DFT results

We ran PBE0-D3(BJ)//ωB97X-D3(BJ) on the gas-phase dissociative ionization e⁻ + AuMe(PMe3) → Au(PMe3)⁺ + CH3 + 2 e⁻ (remark: not checked against measurements) and found that its thermochemical threshold at 0 K is 8.76 eV.
We ran CCSD(T)//ωB97X-D3(BJ) on the gas-phase dissociative ionization e⁻ + CF3CH=CF2 → CF2=CH⁺ + CF3 + 2 e⁻ (parent molecule: 1,1,3,3,3-pentafluoropropene) (remark: a ground state's spin is unsure) and found that its thermochemical threshold at 0 K is 15.09 eV.